| compound | symmetry | method | result |
|---|---|---|---|
| Hf₄InSiC₂ | P6̄m2 | DFT (r2SCAN) | ρλ figure of merit along the worst transport axis 25.8 ×10⁻¹⁶ Ω m² |
| CaPtInSn | C2/m | DFT (r2SCAN) | ρλ figure of merit along the worst transport axis 27.4 ×10⁻¹⁶ Ω m² |
| Ni₂IrZn₆ | P3̄m1 | DFT (r2SCAN) | ρλ figure of merit along the worst transport axis 15.6 ×10⁻¹⁶ Ω m² |
| Ti₂Mo | C2/m | DFT (r2SCAN) | ρλ figure of merit along the worst transport axis 13.7 ×10⁻¹⁶ Ω m² |
| Ru₂Rh₅Pt₅ | C2/m | DFT (r2SCAN) | ρλ figure of merit along the worst transport axis 8.63 ×10⁻¹⁶ Ω m² |
| Co₂Ni | C2/m | DFT (r2SCAN) | ρλ figure of merit along the worst transport axis 7.50 ×10⁻¹⁶ Ω m²; current spin polarization 66 % |
| La₂RhAgZn₄ | Amm2 | DFT (r2SCAN) | ρλ figure of merit along the worst transport axis 22.4 ×10⁻¹⁶ Ω m² |
| CaPd₂PtB | P4/mmm | DFT (r2SCAN) | ρλ figure of merit along the worst transport axis 13.7 ×10⁻¹⁶ Ω m² |
| Mg2HfPd3 | Cmmm | DFT (r2SCAN) | ρλ figure of merit along the worst transport axis 23.3 ×10⁻¹⁶ Ω m² |
| Au₁₃Ga₂ | P1̄ | DFT (r2SCAN) | ρλ figure of merit along the worst transport axis 18.8 ×10⁻¹⁶ Ω m² |
| ThBC | P4122 | DFT (r2SCAN) | ρλ figure of merit along the worst transport axis 27.3 ×10⁻¹⁶ Ω m² |
| YPt₂Si₂ | I4/mmm | DFT (r2SCAN) | ρλ figure of merit along the worst transport axis 12.6 ×10⁻¹⁶ Ω m² |
| CrNiGe | P6̄2m | DFT (r2SCAN) | ρλ figure of merit along the worst transport axis 48.6 ×10⁻¹⁶ Ω m² |
| MoNi₁₂Ga₃ | P4/mmm | DFT (r2SCAN) | ρλ figure of merit along the worst transport axis 66.7 ×10⁻¹⁶ Ω m²; current spin polarization 17 % |
| TbMn2Ge2 | I4/mmm | DFT (r2SCAN) | ρλ figure of merit along the worst transport axis 38.4 ×10⁻¹⁶ Ω m² |
| Ca₂Pt₆Ge₃ | P6̄2m | DFT (r2SCAN) | ρλ figure of merit along the worst transport axis 26.3 ×10⁻¹⁶ Ω m² |